Simulation summary

Compound; Symmetry; Case; Functional; Remark; Result
(0001) LaF₃; -; ligand transfer F* + NbCl5 → Cl* + NbFCl4, which hands Cl to a top La atom (originally bonded to 9 F), 1.33 nm² supercell; r²SCAN+rVV10; not checked against measurements; "energy of the most stable bound state found, relative to the separated reactants -2.28 eV; ΔE_reaction, most strongly bound state found to noninteracting products 1.88 eV"
OH-terminated α-cristobalite SiO₂(101) bearing 4.9 single Si–OH groups per square nanometer; -; "Sb atom (in C2H6NSb; bonded to N, and to O of the surface) of the adsorbed product of the step O-Sb(NMe2)2* + H → O-Sb(NMe2)* + HNMe2 (earlier: Sb(NMe2)3 binds at O-H and loses NMe2 as HNMe2), 0.61 nm⁻² coverage"; PBEsol ΔSCF on r²SCAN+rVV10 geometries; "not checked against measurements; the product may have lower forms; less sure, as electrons probably drifted into a level that the hole pulls down; about the mean of a spin-split line"; core-level Sb 3d5/2 binding-energy shift (relative to Sb bonded to 3 N in gaseous Sb(NMe2)3) 0.36 eV
amorphous InZnO_x (In/Zn = 2/1); -; O atom (neighbours In at 2.09 Å (which has 5 O), In at 2.13 Å (6 O), In at 2.22 Å (6 O), In at 2.23 Å (6 O)), no defects, quench #2, broadening = 1 eV, energy calibrated to expt. ZnO peak; LAK with a full core hole on r²SCAN geometries; "such values missed their lab check; a learned potential made the glass"; "leading-edge position of the O K-edge XAS at σ_abs = 0.25 Mb 531.98 eV; center of mass of the O K-edge XAS spectrum between 528 and 548 eV 538.25 eV; 1st peak energy in O K-XANES (of 2 peaks) 533.6 eV; position of the 2nd of 2 oxygen K-edge absorption peaks 537.6 eV"
zinc-blende ZnSe; F4̄3m, No. 216; As incorporated on the Se sublattice, q = -1, without phonon-carrier scattering; r²SCAN + T-matrix and Boltzmann transport; "this method missed its lab check on dopants that give free carriers; the defect's scattering is probably a little low; the change in the bonds probably reaches beyond the atoms calculated"; "lattice thermal conductivity at 300 K for a defect concentration of 1 × 10¹⁷ cm⁻³ 18.2 W m-1 K-1; lattice component of the thermal conductivity at 300 K with 1 × 10¹⁸ defects per cm³ 18.2 W m-1 K-1; lattice thermal conductivity at 300 K for a defect concentration of 1 × 10¹⁹ cm⁻³ 18.1 W m-1 K-1; lattice thermal conductivity (LTC) with 1 × 10^20 defects/cm^3 at T = 300 K 17.2 W m-1 K-1; kL (300 K, defect conc. 1e21 cm⁻³) 13.3 W m-1 K-1"
Cl2 adsorbed on θ-TaN(0001), with a full layer of NH in the places of the next N; -; coverage 1.12 per nm², reacted: split into 2 × Cl (unbound), 1 Cl-Cl bond opened; vdW-DF2; "not checked against measurements; an idealized termination; other products may be lower"; ΔE_ads, reactive, from the gas phase (exothermic < 0) -1.43 eV
hydroxylated monoclinic HfO2(-111), with 2.3 terminal OH and 2.3 bridging OH per nm², then modified (added HF: 0.8 per nm²); -; recoil ejection of F from the surface, kick along the outward normal to the F atom, which has 1 F-Hf bond to the surface and lies 0.16 Å below the highest atom, 1.31 nm² cell at 0 K, one trajectory after a recoil of 8.036 eV; r²SCAN molecular dynamics; -; "maximum restoring force F_max on F 2.85 eV/Å; F height change z − z0 at the peak restoring force 0.54 angstrom; polar ejection angle θ as the F clears the surface 4 deg; parallel kinetic energy E∥ of F on clearing the surface 0.02 eV; kinetic energy of the substrate when F clears the surface 0.16 eV; largest slab-atom displacement at the moment the ejected F comes clear 0.27 angstrom"
CH₃CH(CH₃)OH* → CH₃CH(CH₃)O* + H* on Ru(0001) precovered with 1.3 cod nm⁻²; -; 1.59 nm² cell, cod: 1,5-cyclooctadiene; r²SCAN+rVV10//rev-vdW-DF2; "the same calculation in rev-vdW-DF2 missed its lab check on clean surfaces' barriers; any barrier to entering the layer is left out"; transition-state energy referenced to the vapor-phase reactant -0.33 eV
p(2×2) asymmetric-dimer phase of bare Ge(100); -; "band of the C-C stretch of CH3 bonded to C (mixed with the N-C stretch of CH2 bonded to C and N; the 3rd highest in wavenumber of 3 such; one mode per cell) at the reacting site after the step Hf(NEtMe)4 → Hf(NEtMe)3* + NEtMe*, 1.3 nm² surface cell"; r²SCAN+rVV10; the product may have lower forms; "harmonic vibrational wavenumber ν̃ 882 cm-1; ω_harm (D in place of H) 731 cm-1"
amorphous InZnO_x (In/Zn = 1/3); -; "O atom (neighbours Zn at 1.95 Å (which has 4 O), Zn at 2.12 Å (4 O), In at 2.19 Å (5 O), In at 2.35 Å (6 O); 2.2 Å from the defect) at an O vacancy (charge +2; the missing O was bonded to 1 In and 4 Zn; nearest metals Zn at 2.0 Å, Zn at 2.1 Å, Zn at 2.3 Å, In at 2.4 Å and Zn at 3.0 Å)"; HSE06 ΔSCF on r²SCAN geometries; "not checked against measurements; a learned potential made the glass; includes a lasting rearrangement of the glass; without the cell's charged background, about 0.2 eV higher per unit of positive charge"; oxygen 1s core-level binding energy minus its mean value in the film without defects 0.08 eV
amorphous InGaO_x (In/Ga = 1/2); -; "O atom (bonded to 1 In and 2 Ga; 2.57 Å from the defect) at an O vacancy holding one H (charge -1; as H on metal; the missing O was bonded to 3 Ga; nearest metals Ga at 1.9 Å, Ga at 2.2 Å, Ga at 2.5 Å, Ga at 2.5 Å and Ga at 2.9 Å)"; HSE06 on r²SCAN geometries; "such values missed their lab check; a learned potential made the glass; metals trap two of the electrons, and in HSE06 such forms are almost never as stable as charge +1; includes a lasting rearrangement of the glass"; ¹⁷O quadrupole coupling constant (C_Q) 4.53 MHz
(0001) surface of β-Si₃N₄ terminated by NH₂ (6.0 nm⁻²) and NH (6.0 nm⁻²); -; etch step (*N)2(*NH)SiCl + HF(g) → (*N)(*NH)SiClF + *NH (HF breaking the Si-N back bond (to *N)), cell area 1.50 nm²; HSE06-D3(BJ)//r²SCAN+rVV10; -; "calculated thin-slab bandgap (before the etch step, surface states included) 4.37 eV; vacuum-referenced highest occupied eigenvalue of the slab prior to the step -5.14 eV; slab conduction band minimum (CBM) including surface states, relative to vacuum, before reaction -0.76 eV; calculated post-reaction thin-slab bandgap (products adsorbed, surface states included) 4.33 eV"
rearranged amorphous InGaZnO₄ with OH, then modified by adding 0.9 HCl per nm²; -; recoil ejection of Cl from the surface, momentum imparted along the outward normal to the topmost atom, Cl, held to the surface by 1 Cl-In bond, 1.16 nm² surface cell at 0 K; r²SCAN molecular dynamics; "not checked against measurements; it probably comes clear as an ion, and the cost of making it neutral is counted; a learned potential made the glass"; "threshold energy for recoil ejection 4.72 eV; ratio of threshold recoil energy to frozen-atom removal energy 1.11"
amorphous GaZnO_x (Ga/Zn = 5/1); -; "Zn atom (bonded to 5 O; 3.30 Å from the defect) at an O vacancy (charge 0; the missing O was bonded to 3 Ga; nearest metals Ga at 1.2 Å, Ga at 1.7 Å, Ga at 2.6 Å, Ga at 3.1 Å and Ga at 3.1 Å)"; LAK on r²SCAN geometries; "such values missed their lab check; a learned potential made the glass; includes a lasting rearrangement of the glass; the sign means little, as η is near 1"; ⁶⁷Zn NMR quadrupolar coupling parameter C_Q 12.4 MHz
InP; F-43m; recoiling P atom, bonded to 4 In, 144-atom cell at 0 K, kicked along [0.17 -1 0.01], 48° from pointing at a bonded neighbour, on a line that passes 1.7 Å from the In atom 4.6 Å ahead; r²SCAN molecular dynamics; not checked against measurements; "TDE for any surviving defect 15.0 eV; threshold displacement energy for Frenkel pair formation (not necessarily involving the struck atom) 15.0 eV"
amorphous Ga-Zn oxide (Ga:Zn = 1:1); -; "O atom (bonded to 1 Ga and 2 Zn; 3.09 Å from the defect) at an O vacancy (charge +2; the missing O was bonded to 2 Ga and 1 Zn; nearest metals Ga at 2.0 Å, Ga at 2.1 Å, Zn at 2.5 Å, Ga at 3.3 Å and Ga at 3.4 Å)"; r²SCAN; "such values missed their lab check; a learned potential made the glass"; "¹⁷O quadrupole coupling constant (C_Q) -2.59 MHz; quadrupole asymmetry parameter η 0.44"
aqueous-phase oxidation of SiF₂-Si at its Si-Si bond (edge site, H-passivated Si10 cluster, (100) model) by H₂O₂ with HF; -; 3 more explicit waters, c(etchant) = 1 mol/L, etchant preassembled, oxidation in multiple steps; LC-ωPBE-D3(BJ)/SMD//B3LYP-D4; this method missed its lab check; "Gibbs energy change ΔG for forming the prereaction complex from the separated reactants at 25 °C 30.2 kJ mol⁻¹; Gibbs energy of the addition intermediate at 25 °C measured from the isolated reactants 41.2 kJ mol⁻¹; G(TS2) − G(separated reactants) for Si–O bond making, Si–Si and O–O bond breaking and H transfer at 25 °C 72.2 kJ mol⁻¹; G_rel of the product complex (25 °C, reference: infinitely separated reactants) -503.1 kJ mol⁻¹"
metal-insulator-metal stack of monoclinic (010) ZrO₂ with (001) TiN electrodes and an additional oxygen dose of 5.5 × 10¹⁴ atoms/cm²; -; "O atom (bonded to 3 Zr at 2.10 to 2.26 Å and 1 Y at 2.25 Å; bonded to the added Y; 4.5 Å into the monoclinic ZrO2(010) from the electrode's outer plane) at Y on Zr's site (2.9 Å into the monoclinic ZrO2(010) from the electrode's outer plane) in a stack"; r²SCAN ΔSCF; "atoms' shifts narrowly missed their lab check; one small model of the interface; the shift's zero is unsure by a few tenths of an eV"; BE(O 1s) − mean BE(O 1s in defect-free monoclinic ZrO₂(010), 3–5.5 Å from the metal) 0.20 eV
Sb₂Te₃; -; recoiling Te atom, quintuple-layer tetradymite, 3 bonded Sb, 140 atoms at 0 K with the r2SCAN+rVV10 lattice, PKA direction roughly 3° from [101̄0], 64° from pointing at a bonded neighbour, its line passing 1.8 Å from the Sb atom 4.9 Å ahead, a single 8.29 eV recoil event; r²SCAN molecular dynamics; -; "displacement of the primary knock-on atom from its lattice site at 79.27 fs 2.39 angstrom; displacement of the primary knock-on atom from its lattice site at 120.41 fs 2.97 angstrom; displacement of the primary knock-on atom from its lattice site at 180.41 fs 3.41 angstrom; displacement of the primary knock-on atom from its lattice site at 262.91 fs 3.74 angstrom; displacement of the primary knock-on atom from its lattice site at 397.91 fs 3.94 angstrom; displacement of the primary knock-on atom from its lattice site at 592.91 fs 3.63 angstrom"
polar orthorhombic (Pca21) ZrO₂; -; (011) film, ε_biax = -2%, homogeneous ferroelectric switching, oxygen-crossing path, Pbcm intermediate structure; HSE06 on r²SCAN+rVV10 geometries; not checked against measurements; energy barrier for polarization reversal 156.6 meV per formula unit
amorphous GaZnO_x (Ga/Zn = 2/1); -; O atom (bonded to 2 Ga and 1 Zn at 1.84 to 2.02 Å), pristine structure from quench run 6; HSE06 on r²SCAN geometries; "such values missed their lab check; a learned potential made the glass"; ¹⁷O quadrupole coupling constant (C_Q) 5.20 MHz
OsAl; Pm-3m; V migration by the vacancy mechanism, starting from V on Os's site and a vacancy of Os, whose lowest pair has V moved to Al's site, rich limits set by the pure elements or spontaneous vacancies, ignoring other compounds; optB86b-vdW on r²SCAN geometries; "the same calculation in r2SCAN missed its lab check; an upper bound; diffusion in real samples may be far faster"; "activation energy of diffusion with equilibrium vacancies, Os-rich 3.61 eV; activation energy of diffusion with equilibrium vacancies, Al-rich 2.87 eV"
N_O defect near the interface between amorphous HfO₂ and the amorphous InGaZn₄O₇ beneath it; -; 2.7 Å deep in a-InGaZn₄O₇, measured from interface 1; HSE; "one site in one model; one charge is only metastable; the glass itself may hold the carrier; includes a wider rearrangement of the stack; an unsure charge correction; its depth differs with its charge; this method missed its lab check"; (+3/+2) charge transition level above the VBM of amorphous InGaZn₄O₇ 2.78 eV
Zn on Si's site near the interface of amorphous SiO2 on amorphous InGaZnO4 (model 2); -; 5.7 Å into the amorphous SiO2 from interface 2, at a site bonded to 4 O; HSE; "one site in one model; involves a charge at which the stack's own anions bond to each other; not converged with the cell's size; this method missed its lab check; includes rebonding"; "vertical transition level relative to the a-InGaZnO₄ valence band maximum, q = -1 → 0 0.25 eV; lattice relaxation energy following the vertical -1 → 0 transition 1.74 eV; ΔQ = (Σ mi ΔR_i²)^½ between charge states 0 and -1 14.6 amu^½ Å"
clean Pd(111); -; ordered monolayer of the amine C10H6F17N (R-NH2 → RNH2*, R = 1H,1H,2H,2H-perfluorodecyl); rev-vdW-DF2; "not checked against measurements; r2SCAN+rVV10's magnetism here may be an artefact; a small difference, which magnifies errors"; "ΔE per added molecule (2.54 → 3.05 molecules/nm², ΔE < 0 favorable) -0.8 eV; ΔE per added molecule (3.05 → 3.81 molecules/nm², ΔE < 0 favorable) -1.4 eV"